Simulation summary

Q: What does PBEsol+D3(BJ) give for In2Ga2S2TeSe [P3] (remark: doubtful: it includes the strain energy of another functional's geometry)?
A: The total energy with respect to the P31m-ordered phase is -0.030 meV/atom.

Q: What does GFN1-xTB (tight binding) give for SnSiGe<sub>2</sub> [#156] (P3m1 ordering, 100% unlike pairs)?
A: The total energy with respect to the P31m-ordered phase is -34.74 meV/atom.